Simulation summary

ZnPd2Fe, (110)-oriented film, around 8 angstroms thick, outermost zinc swapped out for silver | PBEsol | mean distance to the nearest neighbour 2.548 Å | height between the outermost atoms 6.558 Å | distance from a replaced site to the nearest atom of the rest of the film 2.814 Å